First-principles data

Compound; Space group; Case; Theory; Magnetic moment [μB/atom]
DyCuNiGe2; I-4m2; -; LDA; 0.95
tetragonal barium calcium ruthenium selenide Ba2CaRuSe6; I4/m; under biaxial strain of -1.2% in the (001) plane; SOGGA; 0.00